Simulation summary

bare Cu(111), ordered monolayer of the alkyne C10H18 (R-C≡CH → RCC* + ½ H2, R = octyl), 3.64 molecules per nm², 1 per cell
functional: rev-vdW-DF2
remark: this kind of calculation missed its lab check; such tilts were far too large
tilt angle of the tails relative to the surface normal: 54 °

wurtzite GaN with Ge on 18.8% of the cation sites and compensating vacancies on 6.25% of the cation sites, stress-free, one quasi-random Ga36Ge9N48 cell, single domain
functional: DFT-PBEsol
remark: not checked against measurements
second-order elastic constant C11: 305 GPa
second-order elastic constant C12: 110 GPa
second-order elastic constant C13: 80 GPa
second-order elastic constant C33: 335 GPa
second-order elastic constant C44: 83 GPa